DFT results

Ga5AlP6 (P3m1), Cd_Al, site fraction 1/4 by r2SCAN meta-GGA (remark: doubtful: the moment doesn't fit the electron count, so bands are partly filled on this k-mesh) => total magnetic moment per cell 0.556 μB, maximum site-projected spin moment 0.077 μB
Ga3AlO6 (R3), Pb_Al, site fraction 1/4 by GGA-PBE (remark: doubtful) => total magnetic moment per cell 0.926 μB
Cd2SSe (R3m), Sb_Se, 14.3% Sb-doped by GGA-PBEsol (remark: doubtful: the moment doesn't fit the electron count, so bands are partly filled on this k-mesh) => total magnetic moment per cell 0.779 μB, maximum site-projected spin moment 0.137 μB
R-phase BiFeO3, Sn_Bi, site fraction 1/6 by revPBE (remark: doubtful) => total magnetic moment per cell 0.013 μB, maximum site-projected spin moment 3.759 μB
NaCuSe (Cmme), Sb substituting for Se, under +0.8% of biaxial strain in the (110) plane, 12.5% Sb by GGA-PBE (remark: doubtful) => total magnetic moment per cell 0.196 μB, maximum site-projected spin moment 0.024 μB
YAl4N5 (R-3m), C_N (site 1 of 3), 20% C-doped by rSCAN (remark: doubtful) => total magnetic moment per cell 0.234 μB, maximum site-projected spin moment 0.167 μB
ScPb2NbO6 (Amm2), N_O (next to 2 Sc), 8.33% N-doped by GGA-PBEsol => total magnetic moment per cell 0.943 μB, maximum site-projected spin moment 0.417 μB
MgCdZn2S4 (Amm2), Bi substituting for Mg, 1 in 4 by mBJ => total magnetic moment per cell 1 μB, maximum site-projected spin moment 0.366 μB
Hf4S5ClSe2 (P3m1), middle pair by PBE+D3(BJ) (remark: doubtful: the moment doesn't fit the electron count, so bands are partly filled on this k-mesh) => total magnetic moment per cell 0.666 μB, maximum site-projected spin moment 0.040 μB
β-Y2Si2O7 (C2/m), Ga substituting for Si, 12.5% Ga by r2SCAN meta-GGA => total magnetic moment per cell 1 μB, maximum site-projected spin moment 0.559 μB
GaAl2PAs2 (Imm2), neutral V_Ga, 30-atom supercell by GGA-PBE (remark: doubtful: the moment doesn't fit the electron count, so bands are partly filled on this k-mesh) => total magnetic moment per cell 1.365 μB, maximum site-projected spin moment 0.182 μB
willemite-II Si3N4 (I-43d), C_N, 6.25% C-doped by r2SCAN meta-GGA => total magnetic moment per cell 1 μB, maximum site-projected spin moment 0.386 μB
NbVO5 (Cc), neutral Vac_V, 28-atom supercell by rev-vdW-DF2 => total magnetic moment per cell 4.999 μB, maximum site-projected spin moment 1.172 μB
Sb4S5Se (P1), Ti_Sb (site 2 of 4), site fraction 1/12 by DFT-LDA (remark: doubtful) => total magnetic moment per cell 0.000 μB, maximum site-projected spin moment 0.000 μB
CdSnMoO6 (P312), neutral H_i, 27-atom supercell by r2SCAN meta-GGA => total magnetic moment per cell 1 μB, maximum site-projected spin moment 0.374 μB
InGaN2 (P-4m2), neutral V_In, 32-atom supercell by DFT-LDA => total magnetic moment per cell 3 μB, maximum site-projected spin moment 0.675 μB